With HISS, we obtain for the (110) surface of V9Mo2 (C2/m) (4.0 Å film) a density of states within about 0.2 eV of the Fermi energy of 0.624 states/eV per atom. With optB88-vdW, we obtain for monoclinic B3Nb2V2 (C2/m) a volume per atom of 12.4 Å³/atom. Calculations on orthorhombic AgAuPt2W2 (Imma) with HSE yield a density of states within about 0.4 eV of the Fermi energy of 0.334 states/eV per atom. With r²SCAN, we obtain for a neutral native Zn interstitial in orthorhombic SSe6Zn7 (Imm2) (pure-element reservoirs, 28-atom supercell) an E_f of 3.17 eV.